Relaxed structures from a DFT study of B on Ga's site at the threading screw (c-type) dislocation in GaN (P63mc)

They can include metastable forms and reference structures, such as a clean host or a free molecule. Learned potentials proposed many of the starting structures, and made any amorphous part.

The defect in the dipole's cell (BGa335N336), relaxed in r2SCAN:
672
Lattice="17.5781 -19.2567 2.5678 20.6375 19.2567 -2.5087 0 0 10.3674" pbc="T T T"
N 15.38 13.309 -1.388
N 16.96 10.545 -1.334
N 23.311 10.561 -1.303
N 24.892 13.328 -1.292
N 20.136 10.555 -1.24
N 18.54 13.316 -1.183
N 21.716 13.325 -1.16
N 20.095 16.086 -0.95
N 23.28 16.094 -0.992
Ga 13.752 8.707 -0.913
Ga 26.522 8.725 -0.889
Ga 15.342 11.469 -0.794
Ga 15.345 5.955 -0.655
Ga 24.926 5.98 -0.677
Ga 16.939 8.713 -0.68
Ga 23.33 8.725 -0.666
Ga 24.924 11.475 -0.733
Ga 20.134 8.72 -0.595
Ga 18.532 11.462 -0.615
Ga 21.729 11.47 -0.596
Ga 16.925 14.206 -0.563
Ga 18.54 5.969 -0.506
Ga 21.734 5.978 -0.51
Ga 20.121 14.214 -0.46
Ga 23.316 14.222 -0.51
N 4.243 3.239 -0.252
Ga 16.954 3.216 -0.324
Ga 20.144 3.227 -0.275
Ga 23.328 3.242 -0.341
Ga 18.492 16.95 -0.24
Ga 21.688 16.963 -0.227
Ga 12.197 0.463 0.021
Ga 15.385 0.469 -0.007
Ga 18.57 0.472 0.006
Ga 21.741 0.484 0.017
Ga 24.886 0.514 -0.005
N 32.804 3.203 0
N 7.493 3.233 0.058
N 9.261 0.389 0.234
Ga 2.626 2.286 0.23
Ga 23.388 -2.263 0.383
Ga 34.439 2.231 0.381
Ga 5.825 2.288 0.352
N 28.237 -3.174 0.484
Ga 13.826 -2.283 0.481
N 9.053 5.957 0.502
N 31.229 5.958 0.473
Ga 26.563 -2.237 0.608
Ga 31.254 2.229 0.648
N 29.583 3.201 0.643
N 10.623 8.714 0.697
N 29.656 8.726 0.734
Ga 24.985 -5.013 0.783
N 8.945 -3.146 0.775
N 10.738 3.218 0.808
Ga 32.869 5.007 0.847
N 7.428 -5.927 0.918
Ga 12.243 -5.024 0.906
N 31.344 -3.193 0.872
Ga 10.632 -2.244 0.936
Ga 9.049 2.388 0.871
Ga 7.395 5.036 0.871
N 28.067 5.959 0.929
N 12.222 5.951 0.974
N 13.793 8.705 1.043
Ga 10.65 -7.773 1.139
Ga 26.574 -7.777 1.079
Ga 8.989 7.787 1.15
N 26.487 8.728 1.067
Ga 28.15 -5.003 1.189
N 15.387 11.455 1.163
N 24.899 11.495 1.223
N 5.807 -3.164 1.314
N 26.502 3.168 1.342
Ga 29.713 5.012 1.311
N 15.372 5.926 1.302
N 24.907 5.951 1.279
N 16.962 8.697 1.276
N 23.315 8.72 1.288
N 18.551 11.466 1.339
Ga 9.061 -4.985 1.361
Ga 29.755 -2.225 1.447
N 13.8 3.141 1.44
Ga 10.583 5.029 1.391
N 18.552 5.938 1.449
N 21.732 5.948 1.445
N 20.138 8.708 1.359
N 21.724 11.48 1.358
N 16.968 14.225 1.392
N 23.305 14.252 1.445
Ga 7.477 -7.773 1.496
Ga 29.743 -7.782 1.45
N 34.493 -3.177 1.511
Ga 12.164 7.794 1.539
Ga 28.115 7.797 1.543
N 20.133 14.237 1.494
Ga 31.321 -5.001 1.613
N 16.973 3.169 1.633
N 23.336 3.182 1.616
N 7.159 -0.37 1.662
N 28.254 0.353 1.715
N 20.155 3.181 1.682
Ga 13.756 10.544 1.652
Ga 26.522 10.563 1.714
N 18.532 16.988 1.714
N 21.702 17 1.728
Ga 5.873 -5.031 1.783
N 4.157 -0.39 1.805
Ga 28.133 2.285 1.839
Ga 26.533 5.049 1.816
Ga 15.346 7.789 1.843
Ga 24.931 7.807 1.848
Ga 15.349 13.272 1.846
Ga 7.391 -2.252 1.887
N 1.012 -0.411 1.853
N 32.853 -0.395 1.868
N 36.05 -0.418 1.923
N 15.415 0.397 1.949
Ga 13.751 5.032 1.871
Ga 16.944 10.536 1.898
Ga 23.332 10.559 1.927
Ga 24.926 13.318 1.935
N 29.539 -0.295 2.037
N 12.25 0.292 1.976
N 18.591 0.42 1.963
N 21.779 0.426 1.975
N 24.983 0.413 1.958
Ga 18.541 7.796 2
Ga 21.738 7.805 2.002
Ga 20.137 10.549 1.99
Ga 18.537 13.288 2.042
Ga 32.865 -2.317 2.11
Ga 12.23 2.222 2.055
Ga 16.949 5.045 2.1
Ga 23.339 5.059 2.085
Ga 21.729 13.303 2.068
N 18.6 -16.03 2.25
Ga 4.24 -2.279 2.186
N 2.615 2.35 2.187
Ga 20.145 5.054 2.165
Ga 23.314 16.058 2.235
N 15.379 -16.052 2.304
N 17.019 -2.336 2.279
N 20.213 -2.326 2.263
N 23.421 -2.322 2.344
Ga 8.802 0.345 2.308
Ga 15.381 2.29 2.319
Ga 24.943 2.312 2.285
N 34.433 2.322 2.343
N 5.803 2.382 2.302
Ga 20.115 16.041 2.281
N 13.837 -2.361 2.433
Ga 18.565 2.302 2.399
Ga 21.754 2.31 2.398
N 16.993 -13.3 2.501
N 20.208 -13.287 2.509
N 18.616 -5.071 2.485
N 21.816 -5.061 2.535
N 18.606 -10.553 2.605
N 17.011 -7.815 2.629
N 20.214 -7.807 2.616
N 15.42 -5.081 2.583
N 26.656 -2.336 2.592
Ga 2.593 0.46 2.588
Ga 5.712 0.475 2.583
N 31.23 2.41 2.64
N 13.786 -13.3 2.651
N 23.424 -13.287 2.69
N 15.401 -10.558 2.682
N 21.816 -10.545 2.683
N 25.017 -5.046 2.74
Ga 17.007 -0.452 2.701
Ga 20.186 -0.444 2.704
Ga 23.377 -0.432 2.732
Ga 34.461 0.42 2.693
Ga 37.642 0.446 2.666
Ga 31.358 0.533 2.697
Ga 17.004 -16.985 2.8
N 13.812 -7.819 2.793
N 23.417 -7.797 2.755
Ga 13.846 -0.458 2.753
Ga 26.587 -0.426 2.754
N 8.963 2.272 2.827
N 7.425 5.066 2.826
N 32.846 5.068 2.804
N 12.199 -10.543 2.908
N 25.019 -10.545 2.916
N 12.232 -5.092 2.859
N 10.678 -2.421 2.897
N 26.607 -7.792 3.036
Ga 18.62 -3.201 2.978
Ga 21.81 -3.188 3.016
Ga 4.199 3.213 2.974
Ga 15.409 -14.243 3.122
Ga 18.603 -14.227 3.058
Ga 21.792 -14.22 3.145
N 10.609 -7.774 3.097
N 28.206 -5.06 3.144
Ga 15.445 -3.21 3.066
Ga 10.715 -0.534 3.106
N 9.039 7.777 3.109
Ga 17.013 -11.479 3.235
Ga 20.202 -11.467 3.238
Ga 17.03 -5.963 3.203
Ga 20.213 -5.951 3.182
Ga 25.014 -3.163 3.191
Ga 32.871 3.188 3.224
Ga 15.43 -8.725 3.339
Ga 18.615 -8.715 3.255
Ga 21.801 -8.705 3.322
Ga 23.398 -5.938 3.311
N 9.009 -4.993 3.322
Ga 7.378 3.184 3.27
N 29.633 5.025 3.272
Ga 13.826 -11.478 3.385
Ga 23.387 -11.464 3.401
N 29.789 -7.787 3.408
Ga 13.854 -5.976 3.382
Ga 12.302 -3.241 3.363
N 29.966 -2.51 3.391
N 10.629 4.977 3.353
Ga 24.98 -8.706 3.538
N 7.433 -7.757 3.454
N 12.207 7.761 3.498
N 28.068 7.79 3.501
Ga 12.239 -8.709 3.568
Ga 26.564 -5.945 3.609
N 31.42 -5.071 3.582
N 13.791 10.539 3.608
Ga 10.65 -11.474 3.678
Ga 10.654 -5.936 3.724
N 5.842 -4.981 3.741
Ga 28.213 -3.225 3.682
Ga 8.983 5.935 3.726
Ga 31.289 5.938 3.698
N 26.487 10.562 3.671
N 7.425 -2.172 3.846
N 27.966 2.23 3.799
N 13.797 4.991 3.829
N 26.466 5.031 3.772
N 15.376 7.772 3.799
N 24.897 7.798 3.803
N 15.351 13.328 3.815
Ga 9.063 -8.699 3.899
Ga 28.156 -8.703 3.873
Ga 29.63 3.202 3.878
Ga 10.58 8.715 3.925
N 16.956 10.55 3.853
N 20.135 10.555 3.943
N 23.311 10.561 3.881
N 24.891 13.328 3.891
Ga 29.765 -5.952 4.025
Ga 9.076 -3.166 3.979
N 12.243 2.18 4.001
Ga 10.567 3.144 4.001
N 23.307 5.038 4.039
N 18.548 7.787 3.954
N 21.724 7.796 3.956
Ga 29.703 8.715 3.961
N 18.538 13.317 3.995
N 21.715 13.325 4.023
Ga 7.476 -5.932 4.144
N 32.974 -2.278 4.074
N 4.248 -2.233 4.142
Ga 29.725 -0.745 4.083
N 16.966 5.016 4.055
N 20.139 5.031 4.118
N 24.878 2.28 4.237
Ga 12.155 5.94 4.201
Ga 28.108 5.966 4.158
N 20.097 16.085 4.238
N 23.281 16.094 4.193
N 15.384 2.25 4.273
Ga 13.75 8.711 4.271
Ga 26.522 8.725 4.295
Ga 31.385 -3.315 4.38
N 18.56 2.267 4.353
N 21.73 2.276 4.352
Ga 15.337 11.473 4.392
Ga 5.891 -3.176 4.538
N 2.637 0.5 4.541
N 5.845 0.536 4.516
Ga 15.344 5.956 4.528
Ga 24.926 5.98 4.508
Ga 16.937 8.715 4.505
Ga 23.33 8.725 4.518
Ga 24.924 11.475 4.451
N 34.475 0.465 4.649
N 37.661 0.486 4.62
Ga 26.517 3.239 4.569
Ga 20.134 8.72 4.589
Ga 18.532 11.465 4.57
Ga 21.728 11.471 4.588
Ga 16.929 14.214 4.613
Ga 34.503 -3.229 4.748
N 13.778 -0.507 4.709
N 16.98 -0.489 4.656
N 20.163 -0.481 4.659
N 23.322 -0.478 4.685
N 26.413 -0.479 4.717
N 31.296 0.388 4.655
Ga 13.744 3.204 4.662
Ga 18.54 5.969 4.678
Ga 21.733 5.979 4.674
Ga 20.119 14.213 4.725
Ga 23.316 14.222 4.674
N 16.998 -16.924 4.757
Ga 23.328 3.242 4.843
N 18.606 -3.226 4.934
Ga 7.503 -0.402 4.901
Ga 28.035 0.476 4.937
N 4.246 3.241 4.932
Ga 16.954 3.216 4.859
Ga 20.145 3.227 4.909
Ga 18.489 16.951 4.941
N 18.602 -14.178 5.012
N 15.396 -3.232 5.023
N 21.817 -3.219 4.974
Ga 4.252 -0.449 5.038
Ga 21.688 16.963 4.958
N 15.4 -14.192 5.078
N 21.802 -14.165 5.099
N 20.219 -5.962 5.137
Ga 1.048 -0.463 5.081
Ga 32.879 -0.531 5.095
Ga 36.075 -0.482 5.148
N 10.464 -0.404 5.087
N 17.006 -11.448 5.189
N 20.211 -11.438 5.192
N 18.613 -8.705 5.209
N 17.01 -5.968 5.157
N 25.038 -3.211 5.154
Ga 12.198 0.463 5.205
Ga 15.386 0.469 5.177
Ga 18.571 0.471 5.19
Ga 21.744 0.483 5.2
Ga 24.889 0.513 5.179
N 7.495 3.236 5.242
N 32.807 3.201 5.186
N 13.804 -11.45 5.34
N 15.406 -8.709 5.294
N 21.822 -8.701 5.277
N 13.798 -5.965 5.339
N 23.431 -5.957 5.269
N 12.168 -3.206 5.327
N 23.416 -11.443 5.356
N 9.262 0.39 5.418
Ga 2.629 2.287 5.414
Ga 15.406 -16.073 5.529
Ga 18.595 -16.055 5.477
N 12.199 -8.706 5.525
N 25.027 -8.708 5.496
Ga 17.012 -2.284 5.507
Ga 20.203 -2.278 5.491
Ga 5.827 2.29 5.536
N 10.607 -11.47 5.636
N 26.637 -5.945 5.568
Ga 23.398 -2.263 5.571
Ga 34.452 2.246 5.568
Ga 17.007 -13.31 5.729
Ga 20.193 -13.297 5.738
N 10.591 -5.937 5.684
Ga 18.616 -5.035 5.714
N 28.288 -3.156 5.652
Ga 13.826 -2.283 5.665
N 9.057 5.964 5.687
N 31.228 5.957 5.656
Ga 18.607 -10.547 5.834
N 28.211 -8.71 5.832
Ga 20.208 -7.787 5.846
Ga 15.428 -5.039 5.813
Ga 21.806 -5.026 5.764
Ga 26.594 -2.24 5.803
Ga 31.254 2.227 5.827
N 29.582 3.196 5.825
Ga 13.829 -13.309 5.878
Ga 23.379 -13.297 5.916
Ga 15.423 -10.552 5.911
Ga 21.796 -10.54 5.912
N 9.02 -8.703 5.856
Ga 17.02 -7.793 5.859
N 10.632 8.734 5.883
N 29.656 8.726 5.918
Ga 13.833 -7.794 6.023
Ga 23.398 -7.78 5.984
N 29.82 -5.926 5.995
Ga 24.992 -5.011 5.969
N 8.945 -3.146 5.958
N 10.739 3.222 5.992
Ga 32.868 5.007 6.031
Ga 12.238 -10.55 6.134
Ga 24.984 -10.545 6.144
N 7.428 -5.927 6.102
Ga 12.243 -5.024 6.09
Ga 10.632 -2.244 6.12
Ga 9.051 2.39 6.056
Ga 7.398 5.04 6.055
N 28.067 5.957 6.113
N 12.224 5.958 6.158
N 13.795 8.721 6.228
Ga 10.65 -7.773 6.323
Ga 26.578 -7.77 6.266
N 31.363 -3.157 6.302
Ga 8.997 7.797 6.333
N 26.487 8.727 6.251
N 15.374 11.504 6.346
Ga 28.171 -4.982 6.363
N 24.898 11.495 6.407
Ga 9.061 -4.985 6.545
N 5.807 -3.164 6.498
N 26.51 3.157 6.527
Ga 29.713 5.008 6.494
N 15.372 5.932 6.486
N 24.909 5.948 6.463
N 16.957 8.712 6.46
N 20.137 8.71 6.542
N 23.315 8.719 6.472
N 18.55 11.47 6.522
N 21.723 11.481 6.542
Ga 29.751 -7.76 6.633
N 13.801 3.144 6.624
Ga 10.585 5.033 6.575
N 18.55 5.943 6.633
N 21.732 5.948 6.629
N 16.986 14.228 6.56
N 23.303 14.253 6.628
Ga 7.477 -7.773 6.68
N 34.484 -3.163 6.71
Ga 12.168 7.802 6.723
Ga 28.115 7.796 6.727
N 20.132 14.238 6.678
Ga 29.767 -2.217 6.773
N 7.16 -0.37 6.846
N 16.973 3.171 6.817
N 23.338 3.18 6.8
Ga 13.761 10.563 6.838
Ga 31.328 -4.978 6.934
N 28.265 0.318 6.926
N 20.155 3.182 6.865
Ga 26.522 10.563 6.898
N 18.481 16.982 6.896
N 21.685 16.998 6.914
Ga 5.873 -5.031 6.966
N 1.015 -0.411 7.037
N 4.159 -0.39 6.989
Ga 28.14 2.268 7.028
Ga 26.535 5.043 6.998
Ga 15.345 7.796 7.027
Ga 24.932 7.805 7.031
Ga 15.35 13.337 7.034
Ga 7.391 -2.252 7.071
N 32.862 -0.412 7.079
N 36.057 -0.416 7.105
N 15.415 0.397 7.133
N 18.592 0.42 7.147
N 24.987 0.409 7.143
Ga 13.752 5.035 7.054
Ga 16.934 10.559 7.08
Ga 23.332 10.559 7.11
Ga 24.924 13.318 7.119
N 12.251 0.293 7.16
N 21.781 0.425 7.158
Ga 12.231 2.223 7.239
Ga 18.538 7.804 7.183
Ga 21.737 7.805 7.186
Ga 20.135 10.55 7.174
Ga 18.538 13.291 7.229
N 29.532 -0.348 7.305
Ga 16.949 5.048 7.284
Ga 20.144 5.056 7.348
Ga 23.34 5.057 7.269
Ga 21.728 13.304 7.253
N 18.604 -16.027 7.433
Ga 4.24 -2.28 7.37
N 20.219 -2.326 7.447
Ga 32.837 -2.335 7.373
N 2.616 2.35 7.371
Ga 23.304 16.058 7.418
N 15.388 -16.041 7.488
N 17.021 -2.336 7.463
N 23.436 -2.323 7.531
Ga 8.803 0.345 7.491
Ga 15.382 2.291 7.502
Ga 24.946 2.308 7.469
N 34.436 2.323 7.53
N 5.804 2.381 7.485
Ga 20.088 16.042 7.46
N 13.838 -2.361 7.617
Ga 18.565 2.303 7.582
Ga 21.754 2.309 7.582
N 16.996 -13.296 7.684
N 20.21 -13.285 7.693
N 18.618 -5.071 7.669
N 21.822 -5.061 7.719
N 13.786 -13.3 7.836
N 18.608 -10.551 7.788
N 17.012 -7.815 7.813
N 20.217 -7.806 7.8
N 15.421 -5.081 7.767
N 26.704 -2.346 7.783
Ga 37.644 0.446 7.85
Ga 2.594 0.46 7.771
Ga 5.713 0.475 7.766
N 31.226 2.398 7.813
N 23.427 -13.284 7.874
N 15.401 -10.557 7.866
N 21.818 -10.543 7.867
N 23.423 -7.794 7.94
N 25.029 -5.045 7.925
Ga 13.846 -0.458 7.936
Ga 17.008 -0.452 7.884
Ga 20.188 -0.444 7.888
Ga 23.38 -0.433 7.917
Ga 26.587 -0.439 7.938
Ga 34.466 0.422 7.872
Ga 31.35 0.519 7.885
Ga 17.009 -16.98 7.984
N 13.812 -7.819 7.977
N 12.232 -5.092 8.043
N 8.964 2.273 8.011
N 7.425 5.065 8.009
N 32.844 5.064 7.987
N 12.198 -10.543 8.091
N 25.023 -10.539 8.1
N 10.678 -2.421 8.081
Ga 18.605 -14.224 8.241
N 26.619 -7.777 8.222
Ga 15.446 -3.21 8.25
Ga 18.623 -3.201 8.162
Ga 21.819 -3.188 8.199
Ga 4.2 3.213 8.158
Ga 15.413 -14.237 8.307
Ga 21.794 -14.218 8.329
N 10.609 -7.774 8.28
N 28.24 -5.036 8.325
Ga 10.715 -0.534 8.29
N 9.037 7.775 8.291
Ga 17.015 -11.477 8.418
Ga 20.204 -11.465 8.422
Ga 18.617 -8.714 8.439
Ga 17.031 -5.962 8.386
Ga 20.216 -5.95 8.365
Ga 25.042 -3.163 8.375
Ga 32.866 3.182 8.405
Ga 15.431 -8.724 8.523
Ga 21.805 -8.703 8.506
Ga 23.406 -5.935 8.495
N 9.008 -4.993 8.506
Ga 12.302 -3.241 8.546
Ga 7.378 3.183 8.453
N 10.63 4.977 8.537
N 29.634 5.022 8.455
Ga 13.826 -11.478 8.568
Ga 23.391 -11.46 8.585
N 7.432 -7.757 8.638
N 29.817 -7.731 8.594
Ga 13.854 -5.976 8.565
Ga 24.99 -8.697 8.721
N 12.208 7.76 8.681
N 28.069 7.789 8.684
Ga 12.239 -8.709 8.751
Ga 26.587 -5.927 8.789
N 30.193 -2.533 8.827
N 13.794 10.537 8.793
Ga 10.65 -11.475 8.862
Ga 10.654 -5.936 8.908
N 5.841 -4.981 8.925
N 31.441 -4.81 8.936
Ga 28.334 -3.229 8.928
Ga 8.982 5.933 8.909
Ga 31.289 5.937 8.882
N 26.487 10.561 8.854
N 7.422 -2.172 9.031
N 27.966 2.227 8.982
N 13.797 4.991 9.012
N 26.467 5.03 8.954
N 15.377 7.77 8.982
N 24.897 7.797 8.986
Ga 9.063 -8.699 9.083
Ga 28.176 -8.675 9.053
Ga 29.63 3.202 9.065
N 18.55 7.786 9.137
N 21.724 7.796 9.139
Ga 10.577 8.709 9.106
Ga 29.703 8.715 9.144
Ga 29.804 -5.885 9.235
Ga 9.075 -3.166 9.162
N 12.243 2.181 9.184
Ga 10.567 3.143 9.184
N 16.967 5.016 9.238
N 23.307 5.038 9.222
Ga 7.475 -5.931 9.328
N 32.766 -2.43 9.311
N 4.241 -2.234 9.327
N 20.139 5.031 9.302
Ga 28.108 5.966 9.341
Ga 29.795 -0.753 9.401
N 24.877 2.28 9.42
Ga 12.156 5.939 9.384
N 15.384 2.25 9.457
N 18.56 2.267 9.537
N 21.729 2.277 9.535
B 31.424 -3.253 9.585
Ga 5.887 -3.176 9.722
N 2.632 0.497 9.725
N 5.842 0.535 9.7
N 16.979 -0.489 9.839
N 20.161 -0.481 9.842
N 31.31 0.435 9.845
N 34.452 0.432 9.824
N 37.65 0.479 9.805
Ga 13.744 3.204 9.846
Ga 26.514 3.24 9.752
N 17 -16.923 9.942
Ga 34.442 -3.247 9.921
N 13.777 -0.507 9.893
N 23.319 -0.477 9.87
N 26.406 -0.483 9.895
N 18.604 -3.226 10.117
Ga 7.502 -0.403 10.085
Ga 28.027 0.48 10.101
N 18.602 -14.178 10.196
N 15.395 -3.232 10.207
N 21.811 -3.22 10.156
Ga 4.249 -0.449 10.222
N 15.4 -14.192 10.263
N 21.802 -14.165 10.283
N 17.008 -5.968 10.341
N 20.217 -5.963 10.32
N 25.021 -3.214 10.333
Ga 32.843 -0.558 10.264
Ga 1.041 -0.465 10.265
Ga 36.061 -0.49 10.332
N 10.463 -0.404 10.271
N 17.005 -11.449 10.373
N 20.21 -11.438 10.375
N 18.612 -8.705 10.392
N 13.803 -11.452 10.524
N 23.415 -11.445 10.539
N 15.406 -8.709 10.478
N 21.82 -8.702 10.46
N 13.797 -5.965 10.522
N 23.427 -5.959 10.452
N 12.167 -3.206 10.511
Ga 15.408 -16.073 10.714
Ga 18.596 -16.055 10.661
N 12.199 -8.706 10.708
N 25.024 -8.711 10.678
N 26.627 -5.95 10.746
Ga 17.01 -2.284 10.691
Ga 20.199 -2.278 10.674
N 10.607 -11.471 10.819
Ga 17.007 -13.31 10.913
Ga 20.193 -13.297 10.921
N 10.59 -5.937 10.868
Ga 18.614 -5.035 10.898
Ga 21.803 -5.027 10.947
Ga 18.607 -10.547 11.018
N 9.02 -8.703 11.04
N 28.207 -8.717 11.01
Ga 17.02 -7.794 11.043
Ga 20.207 -7.787 11.029
Ga 15.428 -5.039 10.997
Ga 13.828 -13.312 11.061
Ga 23.378 -13.298 11.099
Ga 15.422 -10.553 11.095
Ga 21.795 -10.541 11.095
Ga 13.833 -7.794 11.207
Ga 23.396 -7.782 11.167
N 29.79 -5.955 11.176
Ga 12.238 -10.551 11.318
Ga 24.983 -10.547 11.326
